First-principles data

[binary-encounter-Bethe (BEB) theory on G0W0 levels//ωB97X-D3(BJ)] gaseous Nb(NMe2)2, name: bis(dimethylamido)niobium (remark: not checked against measurements): maximum of the total ionization cross section σ_ion(E) for electron collisions = 25.1 Å², electron kinetic energy at the ionisation cross-section peak (E_peak) = 68 eV
[binary-encounter-Bethe (BEB) theory on Hartree-Fock orbitals with an ωB97M-V threshold] gaseous Se(OH)(OMe), name: hydroxo(methoxo)selenium (remark: this method missed its lab check): maximum of the total ionization cross section σ_ion(E) for electron collisions = 9.63 Å²
[binary-encounter-Bethe (BEB) theory on G0W0 levels//ωB97X-D3(BJ)] gaseous PdCl2(tmeda), name: dichloro(tetramethylethylenediamine)palladium (remark: not checked against measurements): maximum of the total ionization cross section σ_ion(E) for electron collisions = 36.8 Å², electron kinetic energy at the ionisation cross-section peak (E_peak) = 73 eV
[binary-encounter-Bethe (BEB) theory on Hartree-Fock orbitals with an ωB97M-V threshold] gaseous InMe2(nBu), name: butyldimethylindium (remark: this method missed its lab check): maximum of the total ionization cross section σ_ion(E) for electron collisions = 21.0 Å²
[binary-encounter-Bethe (BEB) theory on G0W0 levels//ωB97X-D3(BJ)] gaseous Zr(SiH3)4, name: tetrakis(silyl)zirconium (remark: not checked against measurements): maximum of the total ionization cross section σ_ion(E) for electron collisions = 25.3 Å², electron kinetic energy at the ionisation cross-section peak (E_peak) = 56 eV
[binary-encounter-Bethe (BEB) theory on Hartree-Fock orbitals with an ωB97M-V threshold] gaseous TeHMe, name: hydrido(methyl)tellurium (remark: this method missed its lab check): maximum of the total ionization cross section σ_ion(E) for electron collisions = 8.84 Å²
[binary-encounter-Bethe (BEB) theory on G0W0 levels//ωB97X-D3(BJ)] gaseous SnMe3(OiPr), name: isopropoxotrimethyltin (remark: this method missed its lab check): maximum of the total ionization cross section σ_ion(E) for electron collisions = 24.6 Å²
[binary-encounter-Bethe (BEB) theory on G0W0 levels//ωB97X-D3(BJ)] gaseous Zr(NMe2)3(O2CH), name: tris(dimethylamido)(formato)zirconium (remark: not checked against measurements): maximum of the total ionization cross section σ_ion(E) for electron collisions = 36.5 Å², electron kinetic energy at the ionisation cross-section peak (E_peak) = 76 eV
[binary-encounter-Bethe (BEB) theory on G0W0 levels//ωB97X-D3(BJ)] gaseous LiBr, name: lithium bromide (remark: this method missed its lab check): maximum of the total ionization cross section σ_ion(E) for electron collisions = 7.71 Å²
[binary-encounter-Bethe (BEB) theory on G0W0 levels//ωB97X-D3(BJ)] gaseous SnF2(NH2), name: amidodifluorotin (remark: this method missed its lab check): maximum of the total ionization cross section σ_ion(E) for electron collisions = 8.52 Å²
[binary-encounter-Bethe (BEB) theory on G0W0 levels//ωB97X-D3(BJ)] gaseous Co(CO)(NO)(thf), name: carbonyl(nitrosyl)(tetrahydrofuran)cobalt (remark: not checked against measurements; spin-contaminated): maximum of the total ionization cross section σ_ion(E) for electron collisions = 23.1 Å², electron kinetic energy at the ionisation cross-section peak (E_peak) = 89 eV
[binary-encounter-Bethe (BEB) theory on G0W0 levels//ωB97X-D3(BJ)] gaseous Zr(MeCp)2(OMe), name: methoxobis(methylcyclopentadienyl)zirconium (remark: not checked against measurements): maximum of the total ionization cross section σ_ion(E) for electron collisions = 41.5 Å², electron kinetic energy at the ionisation cross-section peak (E_peak) = 70 eV
[binary-encounter-Bethe (BEB) theory on G0W0 levels//ωB97X-D3(BJ)] gaseous HfF(NMe2), name: (dimethylamido)fluorohafnium (remark: not checked against measurements): maximum of the total ionization cross section σ_ion(E) for electron collisions = 15.1 Å², electron kinetic energy at the ionisation cross-section peak (E_peak) = 70 eV
[binary-encounter-Bethe (BEB) theory on G0W0 levels//ωB97X-D3(BJ)] gaseous IrClBr3, name: tribromochloroiridium (remark: not checked against measurements; a ground state's spin is unsure): maximum of the total ionization cross section σ_ion(E) for electron collisions = 22.3 Å², electron kinetic energy at the ionisation cross-section peak (E_peak) = 65 eV
[binary-encounter-Bethe (BEB) theory on G0W0 levels//ωB97X-D3(BJ)] gaseous Co(CO)2(NO)(py), name: dicarbonyl(nitrosyl)(pyridine)cobalt (remark: not checked against measurements; spin-contaminated): maximum of the total ionization cross section σ_ion(E) for electron collisions = 26.6 Å², electron kinetic energy at the ionisation cross-section peak (E_peak) = 88 eV
[binary-encounter-Bethe (BEB) theory on G0W0 levels//ωB97X-D3(BJ)] gaseous SbI3, name: antimony triiodide (remark: this method missed its lab check): maximum of the total ionization cross section σ_ion(E) for electron collisions = 21.8 Å²
[binary-encounter-Bethe (BEB) theory on G0W0 levels//ωB97X-D3(BJ)] gaseous AuBr3, name: gold tribromide (remark: not checked against measurements): maximum of the total ionization cross section σ_ion(E) for electron collisions = 18.5 Å², electron kinetic energy at the ionisation cross-section peak (E_peak) = 65 eV
[binary-encounter-Bethe (BEB) theory on Hartree-Fock orbitals with an ωB97M-V threshold] gaseous InMe(NEtMe), name: (ethylmethylamido)(methyl)indium (remark: this method missed its lab check): maximum of the total ionization cross section σ_ion(E) for electron collisions = 17.8 Å²
[binary-encounter-Bethe (BEB) theory on Hartree-Fock orbitals with an ωB97M-V threshold] gaseous SbH2(SiMe3), name: dihydrido(trimethylsilyl)antimony (remark: this method missed its lab check): maximum of the total ionization cross section σ_ion(E) for electron collisions = 17.6 Å²
[binary-encounter-Bethe (BEB) theory on Hartree-Fock orbitals with an ωB97M-V threshold] gaseous AlF3, name: aluminium trifluoride (remark: this method missed its lab check; its ionization threshold is unsure): maximum of the total ionization cross section σ_ion(E) for electron collisions = 4.90 Å²
[binary-encounter-Bethe (BEB) theory on G0W0 levels//ωB97X-D3(BJ)] gaseous YCl2(NEtMe), name: dichloro(ethylmethylamido)yttrium (remark: not checked against measurements): maximum of the total ionization cross section σ_ion(E) for electron collisions = 22.9 Å², electron kinetic energy at the ionisation cross-section peak (E_peak) = 70 eV
[binary-encounter-Bethe (BEB) theory on G0W0 levels//ωB97X-D3(BJ)] gaseous CHFBr2, name: dibromofluoromethane (remark: this method missed its lab check): maximum of the total ionization cross section σ_ion(E) for electron collisions = 11.2 Å²
[binary-encounter-Bethe (BEB) theory on G0W0 levels//ωB97X-D3(BJ)] gaseous AuMe3(PMe3), name: trimethyl(trimethylphosphine)gold (remark: not checked against measurements): maximum of the total ionization cross section σ_ion(E) for electron collisions = 31.4 Å², electron kinetic energy at the ionisation cross-section peak (E_peak) = 70 eV
[binary-encounter-Bethe (BEB) theory on Hartree-Fock orbitals with an ωB97M-V threshold] gaseous InH2(OEt), name: ethoxodihydridoindium (remark: this method missed its lab check): maximum of the total ionization cross section σ_ion(E) for electron collisions = 11.7 Å²
[binary-encounter-Bethe (BEB) theory on G0W0 levels//ωB97X-D3(BJ)] gaseous TiCpBr, name: bromo(cyclopentadienyl)titanium (remark: not checked against measurements): maximum of the total ionization cross section σ_ion(E) for electron collisions = 20.3 Å², electron kinetic energy at the ionisation cross-section peak (E_peak) = 68 eV
[binary-encounter-Bethe (BEB) theory on Hartree-Fock orbitals with an ωB97M-V threshold] gaseous BH(OMe)2, name: dimethoxyborane (remark: this method missed its lab check): maximum of the total ionization cross section σ_ion(E) for electron collisions = 10.2 Å²
[binary-encounter-Bethe (BEB) theory on G0W0 levels//ωB97X-D3(BJ)] gaseous TaCl5(PMe3), name: pentachloro(trimethylphosphine)tantalum (remark: not checked against measurements): maximum of the total ionization cross section σ_ion(E) for electron collisions = 35.4 Å², electron kinetic energy at the ionisation cross-section peak (E_peak) = 68 eV
[binary-encounter-Bethe (BEB) theory on Hartree-Fock orbitals with an ωB97M-V threshold] gaseous SbF3, name: antimony trifluoride (remark: this method missed its lab check): maximum of the total ionization cross section σ_ion(E) for electron collisions = 5.97 Å²
[binary-encounter-Bethe (BEB) theory on G0W0 levels//ωB97X-D3(BJ)] gaseous HfCl, name: hafnium monochloride (remark: not checked against measurements): maximum of the total ionization cross section σ_ion(E) for electron collisions = 10.0 Å², electron kinetic energy at the ionisation cross-section peak (E_peak) = 54 eV
[binary-encounter-Bethe (BEB) theory on Hartree-Fock orbitals with an ωB97M-V threshold] gaseous SnF4(NCMe), name: (acetonitrile)tetrafluorotin (remark: this method missed its lab check; its ionization threshold is unsure): maximum of the total ionization cross section σ_ion(E) for electron collisions = 12.1 Å²
[binary-encounter-Bethe (BEB) theory on Hartree-Fock orbitals with an ωB97M-V threshold] gaseous AlCp, name: (cyclopentadienyl)aluminium (remark: this method missed its lab check): maximum of the total ionization cross section σ_ion(E) for electron collisions = 14.2 Å²
[binary-encounter-Bethe (BEB) theory on Hartree-Fock orbitals with an ωB97M-V threshold] gaseous Ge(dmamp)2, name: bis(1-dimethylamino-2-methyl-2-propoxo)germanium (remark: this method missed its lab check): maximum of the total ionization cross section σ_ion(E) for electron collisions = 41.6 Å²